First-principles data

rosiaite (lead metaantimonate) by DFT-r2SCAN -> crystallographic density Dx 6.85 g/cc, ΔE vs. competing phases -82 meV/atom, cohesive energy per atom 4.32 eV/atom
barium fluoroiodide [Pnma] by DFT-r2SCAN -> crystallographic density Dx 4.86 g/cc, ΔE vs. competing phases 41 meV/atom, cohesive energy per atom 4.55 eV/atom [lab value: BaIF (P4/nmm): density = 5.45 g/cm³ (Eu-doped)]